Formula & Symmetry & Functional & Result \\
\hline
LiFePd2 & P4/mmm & DFT-r2SCAN & largest atomic magnetic moment 3.41 Bohr magnetons; magnetization 0.00 T; magnitude of the spin polarisation P at the Fermi energy 0.0 %; energy by which FM order is favored over the best competing order -60 meV per magnetic atom \\
Rb2MnVF6 & Fm-3m & r²SCAN+U & largest atomic magnetic moment 4.26 Bohr magnetons; magnetization 0.16 T; energy by which FM order is favored over the best competing order -2 meV per magnetic atom \\